Within SevenNet-l3i5 (machine-learned potential), ordered In0.5Ga1.5O3 (R3, #146) is found to have a volume of 11 Å³ per atom.
PbSi (P63mc) was studied in r²SCAN (remark: doubtful: it includes the strain energy of another functional's geometry), where its energy relative to the I-4m2 structure equals -172.2 meV/atom.
Al2BaHfO6 (R32, #155) was studied in SevenNet-l3i5 (machine-learned potential), where its volume equals 11 Å³ per atom.
Within HSE06@PBE, R-Nb2O5 (remark: doubtful: the result may owe much to the strain of another method's geometry) is found to have a calculated band gap of 4.4 eV. As measured, Nb2O5 (phase not stated) has a band gap of 3.4 eV (n-type).
Within PET-OMat-S (machine-learned potential), TiSiO4 (Cmmm) (+1% biaxial strain in the (001) plane) (remark: without LO-TO splitting) is found to have a highest zone-center phonon of 812 cm⁻¹.
Within GW (G0W0 from PBE), rock-salt NaBr (Fm-3m) (+4.5% biaxial strain in the (001) plane, other dimensions held) is found to have a calculated band gap of 6.3 eV. Experimentally, unstrained NaBr (NaCl structure, Fm-3m) has a band gap of 7.5 eV.
Hf2PbS6Sr (Amm2, #38) was studied in PW91 (remark: doubtful: it includes the strain energy of another functional's geometry), where its formation energy equals -1.4 eV per atom.
Within PET-MAD-S 1.6 (machine-learned potential), MgCu2-type Al2Sr is found to have a volume of 24 Å³ per atom.